| formula | symmetry | case | functional | remark | result |
|---|---|---|---|---|---|
| Ti₂NbAl₉ | I4/mmm | vanadium-for-Ti substitution, 1/8 substitution | PBEsol | doubtful: it relaxed to a cell whose proportions differ from the given one's by over 8% | density of states within about 0.4 eV of the Fermi energy 0.350 states/eV per atom |
| Pt2Ni | I41/amd | - | r2SCAN | - | density of states within about 0.4 eV of the Fermi energy 1.125 states/eV per atom; spin polarization ratio near the Fermi energy -49.20 %; highest spin magnetic moment among all atomic sites 0.984 Bohr magnetons |
| ScIn₂S₄ | Imma | neutral Cuᵢ center, 28-atom simulation cell | HSE06 | - | density of states within about 0.4 eV of the Fermi energy 0.217 states/eV per atom |
| Ta₄NbW | P4/mmm | - | r2SCAN-L | - | density of states within about 0.4 eV of the Fermi energy 1.164 states/eV per atom |
| WPt₈ | I4/mmm | - | LDA | - | density of states within about 0.4 eV of the Fermi energy 0.850 states/eV per atom |
| Sc₂Pd₄ZnIn | R3̄m | - | HSE06 | - | density of states within about 0.4 eV of the Fermi energy 0.416 states/eV per atom |
| Zr₂AgIn | I4/mmm | - | mBEEF | - | density of states within about 0.4 eV of the Fermi energy 0.918 states/eV per atom |
| Pd6CuBi | P4/mmm | neutral Pd-on-Bi antisite, 32-atom cell | HSE06 | - | density of states within about 0.4 eV of the Fermi energy 0.657 states/eV per atom |
| Ca2Ni4CuGe3 | P-4m2 | - | r2SCAN | - | density of states within about 0.4 eV of the Fermi energy 0.617 states/eV per atom |
| LaNiAgSi₂ | P4/nmm | - | r2SCAN+rVV10 | - | density of states within about 0.4 eV of the Fermi energy 0.349 states/eV per atom |
| ZrCoC | P-62m | neutral C interstitial, 27-atom cell | PBEsol | - | density of states within about 0.4 eV of the Fermi energy 0.496 states/eV per atom; spin polarization ratio near the Fermi energy -13.77 %; M_tot per cell 6.435 Bohr magnetons; highest spin magnetic moment among all atomic sites 0.889 Bohr magnetons |
| Mg3RhAg2 | P4/mmm | - | PBEsol | - | density of states within about 0.4 eV of the Fermi energy 0.314 states/eV per atom |
| La₂AgGa₁₀ | C2/m | neutral V(Ga) center (site 1 of 4), 26-atom simulation cell | r2SCAN+SOC | doubtful: the k-mesh, or the interpolation on it, may be too coarse | density of states within about 0.4 eV of the Fermi energy 0.316 states/eV per atom |
| AuAg₂In | P4/mmm | - | PBEsol | - | density of states within about 0.4 eV of the Fermi energy 0.312 states/eV per atom |
| Zr₂Co₁₂P₇ | P6̄ | B(P) center (site 1 of 3), 1/14 substitution | PBEsol | - | density of states within about 0.4 eV of the Fermi energy 0.729 states/eV per atom; M_tot per cell 11.37 Bohr magnetons; highest spin magnetic moment among all atomic sites 0.912 Bohr magnetons |
| SrMgAu₂Ge₂ | C2/m | - | r2SCAN | doubtful | density of states within about 0.4 eV of the Fermi energy 0.369 states/eV per atom |
| CaNiIn4 | Cmcm | - | HSE06 | - | density of states within about 0.4 eV of the Fermi energy 0.317 states/eV per atom |
| Y₄C₅ | Pbam | Hf(Y) center (5-fold site), 1/16 substitution | r2SCAN | doubtful: the cells may differ in a second way, such as a distortion that only some of them made, so their differences needn't come from the stated change | density of states within about 0.4 eV of the Fermi energy 0.288 states/eV per atom |
| Zr₂Pt₃NiSi₄ | P4̄m2 | - | r2SCAN+rVV10 | - | density of states within about 0.4 eV of the Fermi energy 0.348 states/eV per atom |
| kotulskite (PdTe) | P63/mmc | Ir substituting for Pd, 1 in 16 | HSE06 | - | density of states within about 0.4 eV of the Fermi energy 0.397 states/eV per atom |
| Rh₂Sb | Pnma | (100) face, 5.7-Å-thick slab | PBEsol | - | density of states within about 0.4 eV of the Fermi energy 1.000 states/eV per atom |
| Sc₃Co₂Zn₃ | P6̄2m | neutral Znᵢ center, 24-atom simulation cell | M11-L | - | density of states within about 0.4 eV of the Fermi energy 0.700 states/eV per atom |
| SnGe11Si4 | P1 | neutral Si vacancy (site 1 of 4), 32-atom cell | PBEsol | - | density of states within about 0.4 eV of the Fermi energy 0.168 states/eV per atom |
| β-PdCu | - | - | r2SCAN+SOC | doubtful: the average over energy may be far from the value at the Fermi level itself, and can even change the other way | density of states within about 0.4 eV of the Fermi energy 0.965 states/eV per atom |
| Zr2Pd9Ag | P4/mmm | Ni substituting for Pd (site 3 of 4), 1 in 18 | GAM | - | density of states within about 0.4 eV of the Fermi energy 0.581 states/eV per atom |
| Ag₂Cu₃ | P4₂/m | Fe(Cu) center (next to 6 Ag and 6 Cu), 1/18 substitution | PBEsol | - | density of states within about 0.4 eV of the Fermi energy 0.371 states/eV per atom; spin polarization ratio near the Fermi energy -23.28 %; M_tot per cell 2.756 Bohr magnetons; highest spin magnetic moment among all atomic sites 2.872 Bohr magnetons |
| Ti5GeSi2 | Ama2 | - | optB88-vdW | - | density of states within about 0.4 eV of the Fermi energy 0.721 states/eV per atom |
| BaPt₃ | C2/m | Hf(Ba) center (20-fold site), 1/9 substitution | BEEF-vdW | - | density of states within about 0.4 eV of the Fermi energy 0.603 states/eV per atom |
| CaAg₂Ga | Pnma | - | MS-B86bl | - | density of states within about 0.4 eV of the Fermi energy 0.347 states/eV per atom |
| β-tungsten | - | Ta(W) center (12-fold site), 1/32 substitution | AM05 | - | density of states within about 0.4 eV of the Fermi energy 0.428 states/eV per atom |
| InCoF6 | R-3 | neutral In-on-Co antisite, 32-atom cell | r2SCAN-L | doubtful: the cells may differ in a second way, such as a distortion that only some of them made, so their differences needn't come from the stated change | density of states within about 0.4 eV of the Fermi energy 0.158 states/eV per atom |
| CaMg4Au2 | P42/mnm | - | r2SCAN+SOC | - | density of states within about 0.4 eV of the Fermi energy 0.403 states/eV per atom |